Simulation summary

| crystal | symmetry | system | method | result |
|---|---|---|---|---|
| MnFe3Co3 | Fmm2 | Pt substituting for Fe (site 1 of 3), 16.7% Pt | r²SCAN | N(E) within ~0.4 eV of EF 0.723 states/eV per atom; spin polarisation in the vicinity of the Fermi level -28.96 %; net spin magnetisation per cell 30.61 μ_B; largest local spin magnetic moment μ_spin 2.972 μ_B |
| MgLaNi2Ga2 | P-3m1 | neutral Ga vacancy, 24-atom cell | optPBE-vdW | N(E) within ~0.4 eV of EF 0.659 states/eV per atom |